Computed values

Calculations on Ni2Ge (P-62m, no. 189) ((0001) biaxial strain, ε = -2%) with SG4 yield a density of states within about 0.2 eV of the Fermi energy of 0.360 states/eV per atom.